DFT results

Q: What does r²SCAN on HSE06 geometries give for N on Al's site in wurtzite AlN (space group P63mc) (charge -2, spin 1, about Cs symmetry, nucleus: Al with 4 N at 1.88 to 1.90 Å, 5.41 Å from the atom with the most spin, mean of 2 alike) (remark: rough, as it's sensitive to the k-mesh; the isotropic part lacks core polarization)?
A: The ²⁷Al isotropic hyperfine coupling constant is 3.80 MHz and the b(²⁷Al) = (A$_∥$ − A$_{iso}$)/2 is 0.22 MHz.

Q: What does PBEsol ΔSCF on r²SCAN+rVV10 geometries give for a surface Al atom (bonded to 4 O, and to Cl of the adsorbate; 1.0 Å below the adsorbate-free surface's top heavy atom) beside reacted AlMe2Cl (split into C2H6Al (on Al and O) and Cl (on Al)) on bare a-Al$_2$O$_3$ (θ = 0.90 nm⁻²) (remark: its lab check passed, but had no case like this; one small patch, and a learned potential made the glass; its calibration, in a metal, may not carry over; other products may be lower)?
A: The BE(Al 2p3/2) relative to E$_{vac}$ of the surface prior to adsorption (single-line experimental calibration) is 80.13 eV.

Task: estimate the r²SCAN+rVV10 result for one Sn atom on a substrate-free InSe single layer with an isolated Se vacancy in the uppermost Se plane (binding site reached from above the sheet).
Answer: net atomic charge of Sn from Bader analysis 0.09 e, atomic moment of tin by Hirshfeld analysis 0.81 Bohr magnetons, M$_{tot}$ 2 Bohr magnetons and distance of closest approach between Sn and In atoms 3.02 Å

Task: estimate the r²SCAN result for an In atom (bonded to 5 O and 1 H; to 6 O without the defect; 2.04 Å from the defect) at an O vacancy holding two H (charge +2; as one H on metal and a hydroxyl; the missing O was bonded to 2 In, 1 Ga and 1 Zn; nearest metals In at 2.0 Å, In at 2.2 Å, Ga at 2.2 Å, Zn at 2.9 Å and Ga at 3.4 Å) in amorphous In-Ga-Zn-O (In:Ga:Zn = 3:1:2) (remark: such values missed their lab check, which had only other elements; a learned potential made the glass; the sign means little, as η is near 1).
Answer: quadrupole coupling constant C_Q of ¹¹⁵In 183 MHz and EFG tensor asymmetry 0.96

Q: What does r²SCAN+rVV10 give for the etch step CF4(g) → CF3 (on 1 Ir and 1 O) + F (on 1 Ir) (CF4 breaking its C-F bond) on (110)-oriented IrO$_2$ with a clean surface (cell area 1.20 nm²) (remark: a structure isn't fully relaxed)?
A: The q$_{Bader}$(Ir, reacting atom) at the TS is 1.88 e, the q$_{Bader}$(O, reacting atom) at the TS is -0.84 e, the q$_{Bader}$(C, reacting atom) at the TS is 2.38 e and the q$_{Bader}$(F, reacting atom) at the TS is -0.61 e.

Task: estimate the B2GP-PLYP-D3(BJ)//ωB97X-D3(BJ) result for the gas-phase dissociative ionization e⁻ + SbH2(NHMe) → SbH(NHMe) + H⁺ + 2 e⁻ (remark: not checked against measurements).
Answer: thermodynamic threshold (T = 0 K) 16.18 eV

Q: What does harmonic transition-state theory on RPBE//rev-vdW-DF2 give for CH$_3$NCH* → CH$_3$N* + CH* on HfSi(210) (Si-term., b < c < a)?
A: The log10 of the forward rate constant in s⁻¹ at 200 °C is 2.5, the log10 of the forward rate constant in s⁻¹ at 300 °C is 4.4, the log10 of the forward rate constant in s⁻¹ at 400 °C is 5.8 and the lg(k$_{rev}$/s⁻¹) at 300 °C, site-normalised, unit coverages is -4.4.

Task: estimate the harmonic transition-state theory on RPBE//rev-vdW-DF2 result for the reaction Ni(CH3NC(CH3)NCH2)* → Ni* + CH3NC(CH3)NCH2* on Ni-terminated δ-Ni2Si(100) (axes b < a < c).
Answer: log10 of the forward rate constant in s⁻¹ at 200 °C 10.6, log10 of the forward rate constant in s⁻¹ at 300 °C 11.0, log10 of the forward rate constant in s⁻¹ at 400 °C 11.3 and lg(k$_{rev}$/s⁻¹) at 300 °C, site-normalised, unit coverages 9.9

Task: estimate the r²SCAN+rVV10 result for the reaction ethanedithiol → C2H5S2* + H* (by C-H scission; ethanedithiol = 1,2-ethanedithiol) on clean (0001) surface of ruthenium (supercell area of 1.01 nm²) (remark: this method missed its lab check on barriers).
Answer: transition-state energy relative to the adsorbed state 0.47 eV and ΔE‡ relative to the separated reactants -2.50 eV

Q: What does HSE06-D3(BJ)//r²SCAN+rVV10 give for the reaction SiHCl(g) + H* → SiH2Cl* (insertion in a surface bond) at a surface Si atom on Si(110)-H surface (surface supercell of 1.25 nm²) (remark: not checked against measurements)?
A: The forward reaction barrier from the adsorbed state is 0.15 eV, the ΔE$_{TS}$ with reactants at infinite separation as reference is -0.71 eV and the activation energy of the reverse reaction is 1.83 eV.

Q: What does PBEsol give for rs-MgO (16-f.u. supercell, 2 Mg replaced with Be) (one quasi-random cell, (111) film clamped to the lattice of VN, space group P1, pseudocubic axes a ≤ b ≤ c, single domain at 0 K and fixed strain) (remark: the same calculation in r2SCAN+rVV10 missed its lab check; r2SCAN+rVV10 misses the rise in permittivity seen in real (Be,Mg)O films)?
A: The lowest principal static dielectric constant is 9.41, the intermediate principal component of the diagonalized static dielectric tensor is 10.8 and the largest principal zero-frequency dielectric constant is 10.9.

Q: What does r²SCAN on r²SCAN+rVV10 geometries give for one H2O molecule in Ga$_2$O$_3$ glass (lowest-energy solute site in one amorphous cell, centred 1.92 Å from the nearest atom of the solute-free host, minimum solute–host separation r(H–O) = 1.38 Å) (remark: not checked against measurements; a learned potential made the glass; for the intact gas, which may also react with the glass)?
A: The gas insertion energy E$_{ins}$ (w.r.t. the free gas, negative for binding) is -0.72 eV.

Q: What does r²SCAN with semicore states give for a Zn atom (bonded to 4 O at 1.91 to 2.02 Å) in InGaZnO$_4$ (amorphous, quench rate = 3 K/ps) (pristine structure from quench run 4) (remark: such values missed their lab check; a learned potential made the glass)?
A: The C_Q(⁶⁷Zn) is -18.4 MHz.

Task: estimate the HISS result for a threefold-coordinated Ga atom with one dangling bond and three N neighbours, near the interface between SiO$_2$ and GaN(1$\bar{1}$00) (depth in GaN = 0.7 Å, relative to interface 2) (remark: one site in one model; the same calculation in HSE06 failed its lab check on Si and SiC).
Answer: E$_t$ − E$_v$ (+1/0), GaN 3.33 eV

Q: What does r²SCAN on r²SCAN+rVV10 geometries give for a freestanding ZrO$_2$ membrane with (010) faces and 6 cation layers, derived from the monoclinic P21/c polymorph (27 Å² surface cell, 2 HCl added to each of the top and bottom faces) (remark: not checked against measurements)?
A: The surface energy per unit area (mean of both faces, relative to the crystal and free HCl at 0 K) is -0.14 J/m², the E$_{rel}$ w.r.t. monoclinic P21/c bulk and HCl(g) at 0 K is -38.0 meV per cation and the integral adsorption energy per HCl, starting from the uncovered film (negative for exothermic uptake) is -1.274 eV.

Task: estimate the optB88-vdW//rev-vdW-DF2 result for I* + NH$_3$* → HI* + NH$_2$* on Si-terminated tetragonal MoSi$_2$(112) (remark: not checked against measurements).
Answer: energy change of the surface reaction, each species adsorbed on its own 1.14 eV

Task: estimate the PBE0-D3(BJ) result for gaseous Se(OMe)2.
Answer: molecular dipole moment 0.60 D, HOMO eigenvalue -6.40 eV, calculated HOMO–LUMO gap 5.57 eV, zero-point vibrational correction 221.0 kJ mol⁻¹, standard molar entropy at 298 K 355 J/(mol K) and strongest infrared absorption peak, harmonic wavenumber 1051 cm⁻¹

Task: estimate the r²SCAN with HSE06 band edges result for a niobium-for-hafnium substitution ($\mathrm{Nb_{Hf}}$) in monoclinic HfO$_2$ (space group P2$_1$/c, No. 14) (under the most favourable growth conditions for the dopant, Δμ_Nb = -0.73 eV and Δμ_Hf = -3.76 eV relative to the elemental phases) (remark: the defect may not keep this charge in a larger cell; not checked against measurements).
Answer: formation energy (charge -3, Fermi level at VBM) 16.31 eV

Q: What does ωB97X-D3(BJ) give for gaseous SnOI (name: iodooxotin)?
A: The R_Sn–O is 1.972 Å, the R_Sn–I is 2.667 Å and the angle subtended at Sn by I and O is 91 deg.

Task: estimate the rev-vdW-DF2 result for Al–CH$_3$CH(CH$_2$)CH$_3$ bond scission in Al(CH$_3$CH(CH$_2$)CH$_3$)(Me-amd)* yielding Al(Me-amd)* + CH$_3$CH(CH$_2$)CH$_3$* on Al$_3$Sc(111) with Al/Sc termination (Me-amd: N,N'-dimethylacetamidinate).
Answer: breaking Al-C bond distance at the TS 3.17 Å, transition-state imaginary-mode wavenumber with immobile slab atoms, sign dropped 76 cm⁻¹, Bader charge on the adsorbate in the transition state (net) -0.23 e and ZPE(TS) − ZPE(reactant state) -0.07 eV

Q: What does RPBE on rescaled rev-vdW-DF2 geometries give for the C_Ti defect 2.2 Å below the Ti(0001) surface (remark: the same calculation in rev-vdW-DF2 missed its lab check on pure metals; magnetic, but relaxed without spin; a whole plane shifted sideways, so it may depend on the slab's size; metastable, as a structure with a displaced host atom lies over 1 eV lower; reference state: metastable, as a structure with a displaced host atom lies over 1 eV lower)?
A: The segregation energy ΔE$_{seg}$ referenced to a like site 4.5 Å beneath the surface (negative values favour this site) is -0.18 eV.

Task: estimate the r²SCAN ΔSCF on r²SCAN+rVV10 geometries result for a C atom (bonded to H, N and C; one of 2 alike) of intact adsorbed pyridine on Mo(110)-(2×1)-O (θ = 1/2, 3-fold hollow sites) (θ = 0.89 nm⁻²) (remark: its lab check passed, but had no case like this).
Answer: BE(C 1s) relative to the Fermi edge with single-line experimental calibration 285.13 eV

Q: What does PBEsol on HSE06 geometries give for an oxygen divacancy ($\mathrm{V_{O}}$–$\mathrm{V_{O}}$) in α-quartz GeO$_2$ (charge -1, spin 1/2, about C2 symmetry, nucleus: Ge with 3 O at 1.80 to 1.82 Å, 2.74 Å from the atom with the most spin, mean of 2 alike)?
A: The C$_Q$(⁷³Ge) is 39.5 MHz and the Voronoi atomic spin population ρ is 0.162 electrons.

Task: estimate the r²SCAN + a Boltzmann size-effect model result for SrAg2Si2 (space group I4/mmm) ((110) top surface, current in that plane and perpendicular to [1-11], single crystal with fully diffuse surfaces) (remark: not checked against measurements; its bulk resistivity comes from a calculation that missed its lab check).
Answer: electrical resistivity at T = 295 K for a square cross-section interconnect line with 5 nm width 45.0 μΩ cm, electrical resistivity at T = 295 K for a square cross-section interconnect line with 10 nm width 27.5 μΩ cm and electrical resistivity at T = 295 K for a square cross-section interconnect line with 20 nm width 18.7 μΩ cm

Task: estimate the B2GP-PLYP-D3(BJ)//ωB97X-D3(BJ) result for the gas-phase dissociative ionization e⁻ + GaMe(tBu) → GaMe + tBu⁺ + 2 e⁻ (remark: not checked against measurements).
Answer: thermodynamic threshold (T = 0 K) 7.71 eV

Task: estimate the RPBE-D3//r²SCAN+rVV10 result for ZnEt2 adsorbed on amorphous Si2N2O with 1.7 NH2, 3.4 OH and 3.4 NH per nm² (coverage 0.85 per nm², intact) (remark: not checked against measurements; one small patch, and a learned potential made the glass; the surface is metastable, as it has a lower form).
Answer: ΔE$_{ads}$ (negative means binding) -0.77 eV

Task: estimate the B3LYP-D4/C-PCM result for the second intermediate in the aqueous cleavage of the Si-O bond of Si(OSiH3)(OH)2-OSiH3 (a cluster model of SiO2) by water (helped by acetic acid) (3 further explicit waters, etchant at 1 mol/L, associative path; at this point: adduct).
Answer: interatomic distance r(Si-O) for the bond to the departing group 1.779 Å

Q: What does TASK on r²SCAN+rVV10 geometries give for an MFM capacitor at V = 0 (film: Pca21 Hf$_{0.5}$Zr$_{0.5}$O$_2$ (001), both electrodes: W (110)) (8-cation-plane ordered alloy film, W (bcc) strained to match, abrupt contacts, down-polarized single-domain state, P vs. cubic fluorite, top contact with 1/2 added H per terminal cation) (remark: not checked against measurements)?
A: The change in electron barrier height at the top interface relative to the stoichiometric interface is 0.23 eV.

Task: estimate the rev-vdW-DF2 result for CH$_3$NC(CH$_3$)(O)NCH$_3$* → CH$_3$NC(CH$_3$)O* + CH$_3$N* on Rh(111) (remark: this method missed its lab check).
Answer: activation energy from the adsorbed reactant 0.27 eV

Q: What does RPBE-D3//r²SCAN+rVV10 give for O adsorbed on a freestanding MoS$_2$ monolayer (θ = 0.72 nm⁻²) (remark: not checked against measurements)?
A: The ΔE$_{ads}$ (negative means binding) is -3.40 eV and the adsorption energy using one-half the total energy of free O$_2$ as the zero is -0.50 eV.

Task: estimate the r²SCAN+rVV10 result for 6.25 cat% Al-doped polar orthorhombic HfO$_2$ (Pca21) with charge-compensating vacancies on 1.56% of the oxygen sites and dopants sequentially filling neighboring cation layers perpendicular to the c axis (relaxed lattice, Hf$_{30}$Al$_2$O$_{63}$ simulation cell) (remark: not checked against measurements).
Answer: ⟨ε$_∞$⟩ 4.62

Task: estimate the B3LYP-D4/C-PCM result for the second transition state in the aqueous cleavage of the Si-O bond of Si(OH)2F-OSiH3 (a cluster model of SiO2) by HF2⁻ with NH4⁺ (3 further explicit waters, etchant at 1 mol/L, its parts already together, associative path; at this point: Si-O breaks and H transfer).
Answer: interatomic distance r(Si-O) for the bond to the departing group 2.172 Å and modulus of the imaginary frequency ω$_i$ 145 cm⁻¹